Simulation summary

| formula | symmetry | case | method | remark | surface formation energy [J m-2] | measured |
|---|---|---|---|---|---|---|
| tetragonal ordered PbS0.5Se0.5(1 1 0) slab | P4/mmm, No. 123 | 12.0 Å thick film | LDA | doubtful: it includes the strain energy of another functional's geometry | 0.36 | - |
| zinc-blende GaN | F-43m | (110) surface, 9.6 Å film | PBE | doubtful: it includes the strain energy of another functional's geometry | 1.75 | - |
| L12 LiAl3(1 1 1) slab | - | 7.0 Å thick film | PBE+D3 | doubtful: it includes the strain energy of another functional's geometry | 1.06 | - |
| TaVO5 | Pmn21 | (100) surface, 7.5 Å film | PBE | - | 0.38 | - |
| CoNiCu | I4mm | (110) surface, 7.1 Å film | PET-OMat-S (machine-learned potential) | - | 2.21 | - |
| trigonal In2NP(11-20) slab | P3m1, No. 156 | 5.8 Å thick film | PBE | - | 0.53 | - |
| rhombohedral TiCrC2(11-20) slab | R-3m, No. 166 | 8.8 Å thick film | PBE | doubtful: it includes the strain energy of another functional's geometry | 2.78 | - |
| cubic NiAs2(3 1 1) slab | Fm-3m, No. 225 | 8.8 Å thick film | PET-OMat-S (machine-learned potential) | - | 0.71 | - |
| cubic Mo(1 1 0) slab | Im-3m, No. 229 | 6.7 Å thick film | r²SCAN | doubtful: it includes the strain energy of another functional's geometry | 3.13 | Mo (Im-3m): mean surface energy = 1.96 J/m² (at melting point) |
| trigonal Ga2AlP2As(11-20) slab | P3m1, No. 156 | 7.8 Å thick film | SevenNet-l3i5 (machine-learned potential) | - | 0.71 | - |
| monoclinic InGaAlN3(0 1 0) slab | Cm, No. 8 | 9.8 Å thick film | PET-MAD-S 1.6 (machine-learned potential) | - | 1.78 | - |
| cubic TiCo2Hg(1 1 0) slab | Fm-3m, No. 225 | 8.6 Å thick film | RPBE | doubtful: it includes the strain energy of another functional's geometry | 1.73 | - |
| Cd2HgS2Se | P3m1 | (11-20) surface, 4.3 Å film | BLYP | doubtful: it includes the strain energy of another functional's geometry | 0.21 | - |
| WZ InP(10-10) slab | - | 7.3 Å thick film | LDA | - | 0.69 | InP (F-43m): surface energy = 0.86 J/m² (single crystal, (110) face, indentation bend fracture) |
| orthorhombic Li2TiO3(0 1 0) slab | Immm, No. 71 | 5.9 Å thick film | rigid-ion Morse (force field) | - | 1.26 | - |
| tetragonal Co2NiSi6(1 0 0) slab | I4/mmm, No. 139 | 3.8 Å thick film | PBE | - | 1.50 | - |
| hexagonal MgPb3(11-20) slab | P-6m2, No. 187 | 5.3 Å thick film | PBE | - | 0.35 | - |
| zinc-blende AlSb(1 1 0) slab | - | 13.1 Å thick film | PBE+D3(BJ) | doubtful: it includes the strain energy of another functional's geometry | 0.79 | - |
| monoclinic Cr3Te4(1 1 0) slab | - | 7.5 Å thick film | SevenNet-0 (machine-learned potential) | - | 0.46 | - |
| tetragonal InBi(0 0 1) slab | P4/nmm, No. 129 | 14.6 Å thick film | PBE | - | 0.21 | - |
| orthorhombic TiPdSi2(1 0 0) slab | Pmn21, No. 31 | 3.9 Å thick film | PET-OMAD-S (machine-learned potential) | - | 1.45 | - |
| AlB2-type TiB2 | P6/mmm | (11-20) surface, 7.5 Å film | PBE | doubtful: it includes the strain energy of another functional's geometry | 4.04 | - |
| rhombohedral Cu4Al(10-11) slab | R-3m, No. 166 | 6.8 Å thick film | LDA | doubtful: it includes the strain energy of another functional's geometry | 1.56 | - |
| hexagonal In(10-10) slab | P63/mmc, No. 194 | 11.4 Å thick film | optB88-vdW | doubtful: it includes the strain energy of another functional's geometry | 0.43 | In (phase not stated): mean surface energy = 0.674 J/m² (high temperature, printed temperature unit doubtful) |
| RuPdGe2 | Pmn21 | (010) surface, 5.8 Å film | PBE | - | 1.81 | - |
| LaNiZn | P-62m | (10-10) surface, 12.6 Å film | PBE | - | 1.13 | - |
| orthorhombic ordered NiGe0.5Si0.5(1 0 0) slab | Pmn21, No. 31 | 8.5 Å thick film | PET-OMat-S (machine-learned potential) | - | 1.52 | - |
| MnP-type PdGe(0 0 1) slab | - | 12.7 Å thick film | PET-OMat-S (machine-learned potential) | - | 0.99 | - |
| trigonal ordered In0.5Al0.5P0.5As0.5(11-20) slab | P3m1, No. 156 | 6.2 Å thick film | PET-OMat-S (machine-learned potential) | - | 0.52 | - |
| orthorhombic CoAuGe2(1 0 0) slab | Pmn21, No. 31 | 7.3 Å thick film | PBE | - | 0.46 | - |
| orthorhombic ordered In0.5Ga0.5As(1 0 0) slab | Pmn21, No. 31 | 12.4 Å thick film | r²SCAN | - | 0.51 | - |
| face-centered cubic Cs(1 1 0) slab | - | 8.1 Å thick film | PBE+D3(BJ) | doubtful: it includes the strain energy of another functional's geometry | 0.09 | - |